Compound	System	Functional	Remark	Result
breaking of the Ge-Si bond in a cluster model of SiGe, Ge(SiH3)3-SiH3, by HF with H3O⁺ participation in the aqueous phase	with 3 extra waters treated explicitly, 1 mol L⁻¹ preassembled etchant, direct pathway involving no adduct	ωB97M-V/SMD//B3LYP-D4	this method missed its lab check; the change with temperature is unreliable; a lower path may exist; ωB97M-V's barriers for Ge and SiGe are far above those from measured etch rates	ΔG‡ at 80 °C (maximum rise in G from the reactants or any prior minimum) 207.7 kJ/mol; log₁₀(k_TST/s⁻¹) per bond (80 °C, [preassociated etchant] = 1 M) -17.9
the aqueous oxidation of the Si-Si bond of Si(OH)3-Si(SiH3)2GeH3 (a cluster model of SiGe) by peracetic acid	3 further explicit waters, etchant at 1 mol/L, multistep oxidation	ωB97M-V/SMD//B3LYP-D4	this method missed its lab check; the change with temperature is unreliable	ΔG‡ at 80 °C (maximum rise in G from the reactants or any prior minimum) 80.1 kJ/mol; log10 of the reaction rate per bond in 1/s from the Eyring equation at 80 °C with 1 M etchant 1.0
Si–N bond cleavage in Si(NH2)2(OH)-NHSiH3 (silicon nitride cluster model) via acid hydrolysis with aqueous H3O⁺	+1 explicit H2O, [etchant] = 1 M, associative route	ωB97M-V/SMD//B3LYP-D4	this method missed its lab check; the change with temperature is unreliable; probably overstates the barrier, as another protonated group would leave first; with so few waters the barrier may be far off; ωB97M-V's Si-N barriers are far below those from measured etch rates	ΔG‡ at 80 °C (maximum rise in G from the reactants or any prior minimum) 102.2 kJ/mol; log10 of the reaction rate per bond in 1/s from the Eyring equation at 80 °C with 1 M etchant -2.3; ΔG‡ at 160 °C (maximum rise in G from the reactants or any prior minimum) 106.0 kJ/mol; log10 of the reaction rate per bond in 1/s from the Eyring equation at 160 °C with 1 M etchant 0.2
hydrolysis of the Mo–O bond in the MoO3 cluster model MoO2(OH)-OMoO2OH by H2O in aqueous solution	hydrolytic cleavage in neat water with 6 additional explicit waters	ωB97M-V/SMD//B3LYP-D4	this method missed its lab check; the change with temperature is unreliable; the metal has fewer neighbors than in many solids, so may react far more easily than its film; the metal may hold too few waters; ωB97M-V's barriers on metals are below measured ones; forms with a further bridge, which can be much lower, were left out	ΔG‡ at 80 °C (maximum rise in G from the reactants or any prior minimum) 49.9 kJ/mol; log10 of the Eyring rate constant per bond (s⁻¹) in pure water at 80 °C 5.5; ΔG‡ at 160 °C (maximum rise in G from the reactants or any prior minimum) 51.8 kJ/mol; log10 of the Eyring rate constant per bond (s⁻¹) in pure water at 160 °C 6.7